OH-terminated amorphous HfO$_2$ (6.7 OH nm⁻²), band of the Hf-Cl stretch of Cl bonded to Hf (mixed with the antisymmetric Hf-O stretch of OH bonded to two Hf; one mode per cell) at the reacting site after the step O-H* + HfCl4 → O-HfCl3* + HCl, 1.2 nm² surface cell by DFT (PBEsol) (remark: not checked against measurements; one small patch, and a learned potential made the glass; the product may have lower forms; less sure, as it couples to atoms that were held) → IR intensity per cell with the field normal to the surface 0.8 km/mol
hydrogenation of hfac* by H$_2$O$_2$* to hfacH* and OOH* on Cu(111), Hhfac: hexafluoroacetylacetone (enol), hfac: hexafluoroacetylacetonate by RPBE//rev-vdW-DF2 (remark: not checked against measurements) → ΔE$_{rxn}$ (species adsorbed separately) -0.14 eV